r2SCAN on r2SCAN+rVV10 geometries run on the 180° domain wall on (010) in polar orthorhombic (Pca21) Hf0.125Zr0.875O2, with the tetragonal pattern reversed and the polar layers in register, which is locally Pbca, one random arrangement of 168 sites (remark: not checked against measurements) finished: domain wall energy = -14 mJ/m²
r2SCAN on r2SCAN+rVV10 geometries run on 180-degree domain wall lying in (010) in ferroelectric Pca21 Hf₀.₂₅₀Zr₀.₇₅₀O₂, inverted tetragonal order, polar layers lined up across the wall, wall region of Pbca type, single disorder realization, 168 sites (remark: not checked against measurements) finished: domain wall energy = -18 mJ/m², average planar-wall motion barrier for one lattice step, O staying in its cation tetrahedron = 540 mJ/m²
r2SCAN+rVV10 run on the 180° domain wall on (100) in tetragonal Pb0.667Ca0.333TiO3, one random arrangement of 180 sites (remark: not checked against measurements; the walls aren't all flat) finished: domain wall energy = 170 mJ/m², mean ΔEDW,mig (flat wall, single step) = 143 mJ/m²